Computed values

Pt3Pd2, (110)-oriented film, ~8 Å slab cut parallel to the {100} planes of the cubic parent structure
functional: DFT (LDA)
work function: 5.73 eV

Zn3Sb2 in P-1, (100) surface, 8.4 Å film
functional: DFT (PBEsol)
surface energy: 0.36 J/m2

AgCu2BiF8 in #82, neutral Ag on the Cu site (site 2 of 2), 24-atom simulation cell, with respect to the elemental phases
functional: DFT (PBEsol)
defect formation energy: 1.17 eV

CaZnPH in #166, (11-20) surface, 9.9 Å thick layer
functional: vdW-DF3-opt1
theoretical band gap: 1.04 eV